PET-MAD-S 1.6 (machine-learned potential) run on Ba2Ga4SeS3Te4 in Pm finished: polycrystalline transverse sound velocity = 1.832 km s⁻¹, θD from the mean sound velocity = 191.6 K
hybrid DFT (HSE06) run on Pt₃Zr₅ in P4̄m2 finished: lowest zone-centre optic mode frequency (negative when imaginary) = 74.89 cm-1
rev-vdW-DF2 run on InCu₂Rh₃ in P4/mmm (remark: doubtful: it includes the strain energy of another functional's geometry) finished: formation energy from the elements = -0.01 eV atom⁻¹
DFT (PBEsol) run on γ-CuTi in P4/nmm, +4.5% shear strain between [100] and [001] finished: electronic density of states near the Fermi level (within about 0.2 eV) = 0.600 states/eV per atom, avg. Fermi velocity vF = 3.847 10⁵ m/s, strain-induced change in total energy = 8.656 meV atom⁻¹, shear stress component = 4.338 GPa
hybrid DFT (HSE06) run on ZnNiSc₂ in Fm3̄m finished: electronic density of states near the Fermi level (within about 0.2 eV) = 0.514 states/eV per atom, avg. Fermi velocity vF = 6.015 10⁵ m/s
DFT (r2SCAN) run on SrCu2SiAs in I4mm, on the lattice of SrPd2SiAs finished: electronic density of states near the Fermi level (within about 0.2 eV) = 0.252 states/eV per atom, orientationally averaged unscreened plasma frequency = 4.366 eV, ab-plane unscreened plasma frequency = 4.506 eV, c-axis Drude plasma frequency = 4.071 eV, ρ × λ (directional average) = 19.29 10⁻¹⁶ Ω m², resistivity–mean free path product in the basal plane = 18.80 10⁻¹⁶ Ω m²
r2SCAN+D3(BJ) run on Cu₂RbCs₃P₂ in Pm (remark: doubtful) finished: orientationally averaged electronic relative permittivity εr,∞ = 6.091, isotropically averaged refractive index n(λ → ∞) = 2.468
DFT (r2SCAN) run on Ga₂In₂SbAs₃ in P3m1 finished: electronic density of states near the Fermi level (within about 0.2 eV) = 0.020 states/eV per atom
DFT (PBEsol) run on Cu₃InS₂ in C2/m (remark: doubtful: the gap is so narrow that the bands may be inverted) finished: effective mass of electrons = 0.32 m0
optB86b-vdW run on Zn₄HgS₂Te₃ in R3m (remark: doubtful: it includes the strain energy of another functional's geometry) finished: formation energy from the elements = -0.44 eV atom⁻¹
DFT-LDA run on RhSrKF₆ in P312, +1% biaxial strain in the (11-20) plane finished: strain-induced change in total energy = 0.569 meV atom⁻¹, average of the two in-plane principal stresses (tension taken as positive) = 0.563 GPa
DFT-LDA run on Al₄Ti₂Ta in I4/mmm finished: calculated bandgap = 0.00 eV
MACE-MPA-0 (machine-learned potential) run on Co₂TaP₂ in P3̄m1 finished: lowest zone-centre optic mode frequency (negative when imaginary) = 109.6 cm-1
DFT (r2SCAN) run on Sn2Ge5Si in P3m1, +1.5% uniaxial strain along [0001] finished: calculated bandgap = 0.00 eV
DFT (PBEsol) run on Pb₂BaF₆ in Immm, at 2.5 GPa finished: lowest zone-centre optic mode frequency (negative when imaginary) = 55.06 cm-1, orientationally averaged electronic relative permittivity εr,∞ = 3.084, isotropically averaged refractive index n(λ → ∞) = 1.756
DFT (r2SCAN) run on Cd6Zn2SSe7 in P3m1, +3% biaxial strain in the (0001) plane finished: calculated min. direct gap = 1.184 eV
hybrid DFT (HSE06) run on Bi₃Sr₂ in Immm (remark: without LO-TO splitting) finished: maximum zone-center phonon frequency (no LO-TO splitting) = 125 cm-1
DFT-LDA run on Hg₂BeSe₃ in Cmc2₁ (remark: doubtful: it includes the strain energy of another functional's geometry) finished: formation energy from the elements = -0.36 eV atom⁻¹
TASK run on Mo₂YLaN₆ in Pm finished: effective mass of electrons = 0.82 m0
TASK run on zinc selenide in P3m1, +3% biaxial strain in the (0001) plane, other dimensions held finished: calculated min. direct gap = 2.580 eV [measured: unstrained ZnSe (zincblende, F-43m): band gap 2.7 eV (298 K)]
DFT (PBEsol) run on ceria (CeO₂), +4.5% shear strain between [001] and [110] finished: strain-induced change in total energy = 4.997 meV atom⁻¹, shear stress component = 2.713 GPa
hybrid DFT (HSE06) run on Ag₅Pd in Cmmm finished: calculated bandgap = 0.00 eV
DFT (r2SCAN) run on Pt₈Ta in I4/mmm, +0.8% uniaxial strain along [100] finished: lowest zone-centre optic mode frequency (negative when imaginary) = 82.62 cm-1
DFT (r2SCAN) run on MnBa₂H₇ in Cm finished: V/N = 13.2 A^3/atom